Compound  System  Method  Remark  on-site IFC along the stiffest principal axis (rest of the lattice fixed) [eV/Å²]  on-site force constant along the intermediate principal axis (all other atoms fixed) [eV/Å²]  Smallest eigenvalue of the on-site force-constant matrix with all other atoms held fixed [eV/Å²]
β-Si3N4  carbon–carbon defect pair (C_Si–C_N), charge -1, Cs symmetry, atom: one of the defect's two C, with 1 C and 2 N as neighbours  DFT (r2SCAN)  further local modes may be missing  60.3  33.1  13.9